First-principles data

| compound | symmetry | case | method | remark | result |
|---|---|---|---|---|---|
| ZnInGaO4 | R3m | Re on Ga's site, in the growth that favours it most, with chemical potentials relative to the elements of 0 eV for Re and -1.71 eV for Ga | r²SCAN with HSE06 band edges | an unsure finite-size correction; not checked against measurements | E_f(q = +4, E_F = E_VBM) -4.43 eV; E_f(q = +3, E_F = E_VBM) -3.79 eV |
| B-ditantalum pentoxide | - | point defect Cd_{Ta}, under the most favourable growth conditions for the dopant, Δμ_Cd = -2.02 eV and Δμ_Ta = -8.07 eV relative to the elemental phases | r²SCAN with HSE06 band edges + a polaron self-interaction correction | not checked against measurements | E_f(q = -2, E_F = E_VBM) 8.40 eV |
| alpha-GeTe | R3m | F on Te's site, in the growth that favours it most, with chemical potentials relative to the elements of -3.34 eV for F and -0.08 eV for Te | r²SCAN+rVV10 with HSE06 band edges | not checked against measurements | E_f(q = +1, E_F = E_VBM) 1.29 eV; E_f(q = 0, E_F = E_VBM) 1.98 eV; E_f(q = -1, E_F = E_VBM) 2.33 eV; defect formation energy at mid-gap 1.65 eV |
| rhombohedral BaTiO3 | R3m | Cu on Ba's site, in the growth that favours it most, with chemical potentials relative to the elements of 0 eV for Cu and -5.33 eV for Ba | r²SCAN with HSE06 band edges | not checked against measurements | E_f(q = +1, E_F = E_VBM) 0.00 eV; E_f(q = 0, E_F = E_VBM) 1.57 eV; E_f(q = -1, E_F = E_VBM) 4.22 eV; defect formation energy at mid-gap 1.57 eV |
| 4H-carborundum | P6₃mc | point defect Tiᵢ, best-case growth conditions for incorporation, μ_Ti = -1.51 eV with the elemental standard state as zero | r²SCAN with HSE06 band edges | a lower state may be missing; not checked against measurements | E_f(q = +2, E_F = E_VBM) 4.09 eV; E_f(q = +1, E_F = E_VBM) 6.05 eV; E_f(q = 0, E_F = E_VBM) 8.87 eV; E_f(q = -1, E_F = E_VBM) 12.02 eV; E_f(q = -2, E_F = E_VBM) 15.74 eV; defect formation energy at mid-gap 7.23 eV |
| alpha-Ga2O3 | R-3c | interstitial Na, in the growth that favours it most, with chemical potentials relative to the elements of -1.4 eV for Na | r²SCAN with HSE06 band edges | a lower state may be missing; not checked against measurements | E_f(q = +1, E_F = E_VBM) -0.47 eV; defect formation energy at mid-gap 1.85 eV |
| polar orthorhombic zirconium(IV) oxide | - | point defect Mgᵢ, best-case growth conditions for incorporation, μ_Mg = -0.58 eV with the elemental standard state as zero | r²SCAN with HSE06 band edges + a polaron self-interaction correction | a lower state may be missing; not checked against measurements | E_f(q = +1, E_F = E_VBM) -0.27 eV |
| GaN (gallium mononitride) | - | point defect Coᵢ, best-case growth conditions for incorporation, μ_Co = -0.12 eV with the elemental standard state as zero | r²SCAN with HSE06 band edges | a lower state may be missing; an unsure finite-size correction; not checked against measurements | E_f(q = +3, E_F = E_VBM) 1.75 eV |
| ordered Ge₀.₂₅Si₀.₇₅ | P4̄m2 | point defect Cr_{Si}, at the 2g position of the ordered alloy, a site surrounded by 2 Si and 2 Ge atoms at 2.38 Å on average, under growth where the defect forms most readily, with Cr and Si chemical potentials of -0.79 and 0 eV relative to their elemental values | r²SCAN with HSE06 band edges | the defect may not keep this charge in a larger cell; not checked against measurements | E_f(q = -2, E_F = E_VBM) 5.16 eV |
| 2H-WSe2 | P63/mmc | Na on W's site, in the growth that favours it most, with chemical potentials relative to the elements of -2 eV for Na and -1.8 eV for W | r²SCAN+rVV10 with HSE06 band edges | not checked against measurements | E_f(q = 0, E_F = E_VBM) 4.03 eV; E_f(q = -1, E_F = E_VBM) 4.54 eV; E_f(q = -2, E_F = E_VBM) 5.48 eV; E_f(q = -3, E_F = E_VBM) 7.08 eV; defect formation energy at mid-gap 3.79 eV |
| β-moly disilicide | P6₂22 | point defect Niᵢ, best-case growth conditions for incorporation, μ_Ni = -0.6 eV with the elemental standard state as zero | r²SCAN with HSE06 band edges | an unsure finite-size correction; a lower state may be missing; not checked against measurements | E_f(q = 0, E_F = E_VBM) 2.47 eV; E_f(q = -2, E_F = E_VBM) 3.77 eV; defect formation energy at mid-gap 2.47 eV |
| cubic diindium trioxide | - | point defect Ba_{In}, at the 8a Wyckoff position, CN = 6 (O), d_avg = 2.18 Å, growth conditions most favourable for incorporation, Δμ(Ba) = -4.82 eV, Δμ(In) = -2.98 eV, zero = pure element | r²SCAN with HSE06 band edges + a polaron self-interaction correction | not converged with the cell's size; not checked against measurements | E_f(q = 0, E_F = E_VBM) 3.35 eV |
| Cu₂O (red copper oxide) | Pn3̄m | point defect Cr_{Cu}, under the most favourable growth conditions for the dopant, Δμ_Cr = -3.96 eV and Δμ_Cu = 0 eV relative to the elemental phases | r²SCAN with HSE06 band edges | the defect may not keep this charge in a larger cell; not checked against measurements | E_f(q = -1, E_F = E_VBM) 6.12 eV |
| alpha-trisilicon tetranitride | - | point defect Pᵢ, best-case growth conditions for incorporation, μ_P = 0 eV with the elemental standard state as zero | r²SCAN with HSE06 band edges | a lower state may be missing; not checked against measurements | E_f(q = +2, E_F = E_VBM) 0.81 eV; E_f(q = +1, E_F = E_VBM) 2.81 eV; E_f(q = 0, E_F = E_VBM) 5.35 eV; E_f(q = -1, E_F = E_VBM) 8.87 eV; E_f(q = -2, E_F = E_VBM) 13.81 eV; E_f(q = -3, E_F = E_VBM) 18.74 eV |
| rhombohedral aluminium trifluoride | - | point defect Ta_{Al}, chemical potentials referenced to the elemental phases | HSE06 | a hybrid suits this metal reservoir poorly; not checked against measurements | E_f(q = -2, E_F = E_VBM) 24.73 eV |
| Si2ON2 | Cmc21 | interstitial Au, in the growth that favours it most, with chemical potentials relative to the elements of 0 eV for Au | r²SCAN with HSE06 band edges | a lower state may be missing; the defect may not keep this charge in a larger cell; an unsure finite-size correction; not checked against measurements | E_f(q = +3, E_F = E_VBM) 1.55 eV |